Sr3CdIn2Al6Sb3 (#157) by LAK (remark: doubtful: it includes the strain energy of another functional's geometry) => energy of mixing from SrInAl2Sb and SrCdAl2Sb in the P3m1 structure 0.650 meV/atom